First-principles data

At the AM05 level, hexagonal Zr3C (zirconium carbide) in P6_322, hexagonal shows a density of states N(E) averaged over approximately EF ± 0.2 eV of 0.984 states/eV per atom.